orthorhombic TiVMn [Imma] was studied in r²SCAN, where its density equals 5.92 g/cm3, its energy above the lowest-energy combination of other phases equals 12 meV atom⁻¹ and its DOS at the Fermi level equals 0.41 per eV per atom.

Within r²SCAN, orthorhombic SrEu2F6 [Immm] is found to have a density of 5.73 g/cm3, an energy above the lowest-energy combination of other phases of 0 meV atom⁻¹ and a cohesive energy of the solid of 5.41 eV atom⁻¹.

monoclinic BaBi2O4 [P2_1/m] was studied in r²SCAN, where its density equals 7.66 g/cm3 and its cohesive energy of the solid equals 4.31 eV atom⁻¹.

Within PBE, A15 V3Ga [Pm-3n] is found to have a density of 6.75 g/cm3, an energy above the lowest-energy combination of other phases of -60 meV atom⁻¹, a cohesive energy of the solid of 4.87 eV atom⁻¹ and a DOS at the Fermi level of 1.87 per eV per atom. Experimentally, it has a density of 6.64 g/cm³ (x-ray lattice parameters).

Within r²SCAN, tetragonal ScMnSb [P4/nmm] is found to have a density of 6.06 g/cm3, an energy above the lowest-energy combination of other phases of 81 meV atom⁻¹, a cohesive energy of the solid of 3.93 eV atom⁻¹ and a DOS at the Fermi level of 0.48 per eV per atom.

NbO2 [I41/amd] was studied in r²SCAN, where its density equals 5.85 g/cm3, its energy above the lowest-energy combination of other phases equals 72 meV atom⁻¹, its cohesive energy of the solid equals 6.76 eV atom⁻¹ and its DOS at the Fermi level equals 0.24 per eV per atom. When NbO2 (I41/a) is measured, the density is 5.9 g/cm³ (single crystal, 293 K). When NbO2 (tetragonal, I41/a) is measured, the cohesive energy is 6.9272 eV per atom (0 K).

Within r2SCAN+U, elpasolite K2NaVF6 is found to have a density of 3.10 g/cm3 and an energy above the lowest-energy combination of other phases of -38 meV atom⁻¹.

monoclinic Li2BC5 [P2/m] was studied in PBE, where its density equals 2.23 g/cm3, its energy above the lowest-energy combination of other phases equals 17 meV atom⁻¹, its cohesive energy of the solid equals 6.23 eV atom⁻¹ and its DOS at the Fermi level equals 0.13 per eV per atom.

Tl2AuNbO4 [Amm2] was studied in r2SCAN+rVV10, where its density equals 9.77 g/cm3, its energy above the lowest-energy combination of other phases equals 49 meV atom⁻¹ and its cohesive energy of the solid equals 4.96 eV atom⁻¹.

Within r²SCAN, YNi2O6 [P-31m] is found to have a density of 5.15 g/cm3, an energy above the lowest-energy combination of other phases of 103 meV atom⁻¹, a cohesive energy of the solid of 4.99 eV atom⁻¹ and a DOS at the Fermi level of 0.64 per eV per atom.

Within r2SCAN+U, cubic LiFeIn4O8 [F-43m] is found to have a density of 6.12 g/cm3.

tetragonal Sr4As2O [I4/mmm] was studied in PBE, where its density equals 4.39 g/cm3, its energy above the lowest-energy combination of other phases equals -38 meV atom⁻¹ and its cohesive energy of the solid equals 3.83 eV atom⁻¹.

Within r2SCAN+D4, triclinic N2H8S2O5 [P1] is found to have a density of 1.79 g/cm3 and an energy above the lowest-energy combination of other phases of 160 meV atom⁻¹.

Within r2SCAN+U, KO [I4/mmm] is found to have a density of 2.20 g/cm3. Experimentally, KO (Cmce) has a density of 2.4 g/cm³.

TlB2F7 [P31] was studied in r²SCAN, where its density equals 4.18 g/cm3, its energy above the lowest-energy combination of other phases equals 6 meV atom⁻¹ and its cohesive energy of the solid equals 4.95 eV atom⁻¹.

orthorhombic Sr2Co2O5 [Pbam] was studied in r2SCAN+U, where its density equals 5.45 g/cm3 and its energy above the lowest-energy combination of other phases equals 29 meV atom⁻¹.

Within HSE06, rhombohedral BeCr12GeO21 [R3] is found to have a density of 5.20 g/cm3.

Within PBE, orthorhombic V2Cr4GeSe [Pmmm] (no spin) is found to have a density of 7.72 g/cm3, a cohesive energy of the solid of 4.30 eV atom⁻¹ and a DOS at the Fermi level of 0.72 per eV per atom.

hexagonal Ti2MoIr3Ga3 [P6_3/mcm] was studied in PBE, where its density equals 12.10 g/cm3, its energy above the lowest-energy combination of other phases equals 51 meV atom⁻¹, its cohesive energy of the solid equals 5.72 eV atom⁻¹ and its DOS at the Fermi level equals 0.51 per eV per atom.

half-Heusler TiRuSb was studied in PBE, where its density equals 7.71 g/cm3, its energy above the lowest-energy combination of other phases equals 99 meV atom⁻¹, its cohesive energy of the solid equals 5.34 eV atom⁻¹ and its DOS at the Fermi level equals 1.63 per eV per atom.

Within r²SCAN, orthorhombic V3BC [Cmcm] is found to have a density of 5.77 g/cm3, an energy above the lowest-energy combination of other phases of 125 meV atom⁻¹, a cohesive energy of the solid of 6.15 eV atom⁻¹ and a DOS at the Fermi level of 0.50 per eV per atom.

Within r2SCAN+rVV10, hexagonal TaMoTe4 [P-62m] is found to have a density of 8.30 g/cm3, an energy above the lowest-energy combination of other phases of 28 meV atom⁻¹, a cohesive energy of the solid of 4.40 eV atom⁻¹ and a DOS at the Fermi level of 0.61 per eV per atom.

Within r²SCAN, tetragonal DyNbO4 [I4_1/a] is found to have a density of 7.17 g/cm3 and an energy above the lowest-energy combination of other phases of -111 meV atom⁻¹.

tetragonal Y7Ni2B4C7 [I4/mmm] was studied in r²SCAN, where its density equals 5.23 g/cm3, its energy above the lowest-energy combination of other phases equals -2 meV atom⁻¹, its cohesive energy of the solid equals 6.41 eV atom⁻¹ and its DOS at the Fermi level equals 0.25 per eV per atom.